| compound | space group | case | method | result |
|---|---|---|---|---|
| trigonal Cd5TeSe4 | No. 156 | temperature: 300, doping: 20 | a constant relaxation time in r²SCAN | S (p-type, 10²⁰ cm⁻³, 300 K, constant τ) 91 uV/K |
| tetragonal Cu2MgSnTe4 | No. 121 | temperature: 300, bands: hse06, doping: 20 | Boltzmann transport at a constant relaxation time (r²SCAN's bands fitted to HSE06's, with spin-orbit coupling) | S (p-type, 10²⁰ cm⁻³, 300 K, constant τ) 93 uV/K; inertial (conductivity) effective mass at 300 K with 10²⁰ holes/cm³ 0.50 m_e; p-type Nv*K* at 300 K and a carrier density of 10²⁰ cm⁻³ 1.7; (S²σ)_max for hole doping (CRTA, τ = 10 fs, T = 300 K) 5.3 μW/(cm K²); maximum p-type power factor along the best axis at 300 K (τ = 10 fs) 5.6 μW/(cm K²); ratio of the maximum p-type power factor along the best axis to the worst-axis power factor at the same carrier concentration and 300 K 1.1 |